Simulation summary

We ran r²SCAN+rVV10 on the band of the bend of SiH bonded to three Si (4 modes per cell) at the reacting site after the step Si-H* + Si(nPr)Cl3 → Si-Si(nPr)Cl2* + HCl on Si(100)-(2×1), with one H on each dimer atom (1.2 nm² cell) (remark: not checked against measurements; this method's intensities are noisy on Si and Ge, and weak ones by twofold or more; the product may have lower forms) and found that its infrared intensity (per cell, field normal to the surface) is 0.7 km/mol.

When the band of the antisymmetric Hf-Cl stretch of Cl bonded to Hf (the lower in wavenumber of 2 such; one mode per cell) at the reacting site after the step Hf-O-H* + HfCl4 → Hf-O-HfCl3* + HCl (earlier: HfCl4 binds at O-H and loses Cl as HCl, then H2O replaces the grafted group's Cl with OH, releasing HCl (three times)) on (101)-oriented alpha-cristobalite SiO2 with 4.9 Q3 Si-OH surface sites per nm² (supercell cross-section 1.6 nm²) is calculated with PBEsol (remark: not checked against measurements; the product may have lower forms; less sure, as it couples to atoms that were held), the infrared intensity (per cell, field normal to the surface) is 1.4 km/mol.

We ran rev-vdW-DF2 on the band of the bend of NH bonded to two Si (mixed with the antisymmetric Si-N stretch of NH bonded to two Si; the higher in wavenumber of 2 such; one mode per cell) at the reacting site after the step N-H* + MoF6 → N-MoF5* + HF on NH2/NH-terminated β-Si3N4(0001) (6.0 NH2 nm⁻², 6.0 NH nm⁻²) (supercell cross-section 1.5 nm²) (remark: not checked against measurements; the product may have lower forms) and found that its infrared intensity (per cell, field normal to the surface) is 16 km/mol.

We ran rev-vdW-DF2 on the band of the bend of OH bonded to two Al (mixed with the bend of OH bonded to two Al and Hf; the lower in wavenumber of 2 such; one mode per cell) at the reacting site after the step O-H* + HfCl4 → O-HfCl3* + HCl on hydroxylated (0001) surface of α-Al2O3 at a bridging OH coverage of 15.3 nm⁻² (supercell cross-section 1.4 nm²) (remark: not checked against measurements; the product may have lower forms) and found that its infrared intensity (per cell, field normal to the surface) is 15 km/mol.

We ran PBEsol on the band of the N-C stretch of CH3 bonded to N (the 3rd highest in wavenumber of 3 such; 2 modes per cell) at the reacting site after the step N-H* + Hf(NEtMe)4 → N-Hf(NEtMe)3* + HNEtMe on AlN(10-10) with NH2 and H coadsorbed one per site on all first-layer Al and N atoms respectively (supercell cross-section 0.9 nm²) (remark: not checked against measurements; the product may have lower forms) and found that its infrared intensity (per cell, field normal to the surface) is 6.1 km/mol.